PBE run on ZrHf4CN4 [R3m] finished: ΔHf = -1.63 eV/atom
PBE run on Ni3Pt2Co3 [P-4m2] (remark: doubtful: it includes the strain energy of another functional's geometry) finished: ΔHf = -0.02 eV/atom
PBEsol run on WAl2 [Fm-3m] finished: ΔHf = 0.73 eV/atom
optB88-vdW run on cubic perovskite yttrium orthoaluminate finished: ΔHf = -3.60 eV/atom [expt.: YAlO3 (perovskite, Pnma): formation enthalpy = -1813.4 kJ/mol (298 K)]
rev-vdW-DF2 run on Pb2AlPd3I2 [Imm2] finished: ΔHf = -0.33 eV/atom
LDA run on Sn3Se2Te [Immm] (remark: doubtful: it includes the strain energy of another functional's geometry) finished: ΔHf = -0.36 eV/atom
r2SCAN run on SnPtY [F-43m] finished: ΔHf = -1.14 eV/atom
LDA run on Zr3NbSe8 [Pmm2] (remark: doubtful: it includes the strain energy of another functional's geometry) finished: ΔHf = -1.10 eV/atom
PBE+U run on AlCoBaF7 [C2/c] finished: ΔHf = -3.51 eV/atom
SevenNet-0 (machine-learned potential) run on Nd2CuS4 [I4/mmm] finished: ΔHf = -1.42 eV/atom
revPBE run on AlSc2N3 [Cm] (remark: doubtful: it includes the strain energy of another functional's geometry) finished: ΔHf = -1.59 eV/atom
LDA run on tin telluride (SnTe) [R-3m] (remark: doubtful: it includes the strain energy of another functional's geometry) finished: ΔHf = -0.20 eV/atom [expt.: SnTe (Fm-3m): formation enthalpy = -15.04 kcal/mol]